First-principles data

We ran r2SCAN-L on monoclinic ordered Au2Sn0.5Si0.25Ge0.25Sb in C2/m, no. 12 (remark: doubtful: it includes the strain energy of another functional's geometry) and found that its mixing energy relative to Au4SnGeSb2 and Au4SnSiSb2 in the Imma structure is 0.180 meV/atom.